DFT results

We ran r2SCAN on TlLiSe₂ in P4̄m2, No. 115 and found that its magnetic moment is 0.00 μB per atom. We ran HSE06 on Au₂Cu₃O₆ in C2, No. 5 and found that its theoretical least direct gap is 1.23 eV. When IrLiRb₂F₆ in Fm3̄m, No. 225 is calculated with r2SCAN, the magnetic moment is 0.00 μB per atom. We ran r2SCAN+rVV10 on Sn₅Bi₂As₂Te₅ in R3̄m, No. 166 and found that its magnetic moment is 0.00 μB per atom. When Li₃K₂AsTe in R3̄m, No. 166 is calculated with r2SCAN, the formation energy is -0.59 eV per atom. When cubic BiRb₃ in Fm3̄m, No. 225 is calculated with HSE06, the theoretical least direct gap is 0.78 eV. We ran r2SCAN+rVV10 on Tl2Ca2SnS4 in P-3m1 and found that its magnetic moment is 0.00 μB per atom. We ran r2SCAN+D4 on Nb₂ZrI₆ in P1̄, No. 2 and found that its volume is 34.4 Å³ per atom. When CsRbPtAs2 in Cmcm is calculated with HSE06, the theoretical band gap is 1.33 eV. We ran r2SCAN on Cr₂MnN₂ in I4/mmm, No. 139 and found that its magnetic moment is 0.00 μB per atom. We ran PET-MAD, by classical dynamics on AlLi₃F₆ in R3, No. 146 (element: Li, temperature: 600, vacancies: 2) (remark: an upper limit) and found that its log10 of Li's tracer diffusion coefficient (or its upper limit) at 600 K with 2% of its sites empty, in dynamics under a universal potential is -6.39 cm²/s and its log10 of Li's ionic conductivity (or its upper limit) at 600 K with 2% of its sites empty, in dynamics under a universal potential is -1.12 S/cm. We ran r2SCAN on UPa₂Si in I4/mcm, No. 140 and found that its density is 14.42 g/cm³, its energy above competing phases is 13 meV/atom, its cohesive energy is 6.02 eV/atom and its states at Fermi level is 1.09 per eV per atom. When SnNi₂Lu₂ in Immm, No. 71 is calculated with r2SCAN, the shear modulus is 38 GPa and the Young's modulus is 101 GPa. We ran r2SCAN+U on Cs₂FeSO₄F₂ in P2₁/m, No. 11 and found that its volume is 18.5 Å³ per atom. When AlSbO4 in I41md is calculated with AFQMC on cohesion (against r2SCAN), the correction by AFQMC to the cohesive energy is 0.00 eV per atom. We ran r2SCAN on Ag₂Cu₃Ru₂Gd₁₂ in Imm2, No. 44 and found that its formation energy is -0.15 eV per atom. When AlRe₅HfLu₂ in C2/m, No. 12 is calculated with r2SCAN, the density is 15.60 g/cm³, the cohesive energy is 6.67 eV/atom and the states at Fermi level is 0.52 per eV per atom. We ran HSE06 on K₂Ge₂O₅ in P4̄3m, No. 215 and found that its theoretical band gap is 5.20 eV. When Cr₄Al₂S₇ in P1, No. 1 is calculated with r2SCAN, the theoretical band gap is 0.00 eV. We ran r2SCAN on CoLi₂Cl₄ in Cmmm, No. 65 and found that its theoretical band gap is 1.48 eV. When Pt7Ga3 in C2/m is calculated with PBE, the density is 17.02 g/cm³, the energy above competing phases is 16 meV/atom, the cohesive energy is 5.14 eV/atom and the states at Fermi level is 0.38 per eV per atom. When RuC₃O₃Cl₂ in C2/m, No. 12 is calculated with r2SCAN+rVV10, the lattice energy is 131.5 kJ/mol. We ran r2SCAN on Pb₃CdMg₆ in P3̄m1, No. 164 and found that its volume is 25.7 Å³ per atom. We ran r2SCAN on VTiN₂ in I4₁/amd, No. 141 and found that its bulk modulus is 278 GPa. When Li3MgO(PO4) in Pna21 is calculated with r2SCAN, the density is 2.53 g/cm³, the energy above competing phases is 85 meV/atom and the cohesive energy is 4.98 eV/atom. When CsBiKrF6 in F-43m is calculated with r2SCAN, the magnetic moment is 0.00 μB per atom. We ran r2SCAN on sulvanite (VCu₃S₄) and found that its electronic permittivity by r2SCAN is 7.00. We ran r2SCAN+rVV10 on PdICl in P1̄, No. 2 and found that its density is 5.21 g/cm³, its energy above competing phases is 43 meV/atom and its cohesive energy is 2.85 eV/atom. When Ra5Te4Se in I4/m is calculated with r2SCAN, the magnetic moment is 0.00 μB per atom. When PbFCl-type GdOCl is calculated with r2SCAN+rVV10, the density is 6.73 g/cm³, the energy above competing phases is -174 meV/atom and the cohesive energy is 6.28 eV/atom. When Os₂YbSi₂ in I4/mmm, No. 139 is calculated with r2SCAN, the magnetic moment is 0.00 μB per atom. When Be₂ZnN₂ in I4̄m2, No. 119 is calculated with BEEF-vdW, the magnetic moment is 0.00 μB per atom.